Computed values

According to DFT (r2SCAN), a pair of nitrogen and oxygen interstitials in ruthenium metal (Ru) (P63/mmc) (pair at 4.14 Å in a cell of 96 lattice sites, no bridging host atoms, 6 Ru in the first shell of N, 4 in that of O) (remark: not checked against measurements) has a pair binding energy (positive when binding is favorable) of 0.017 eV.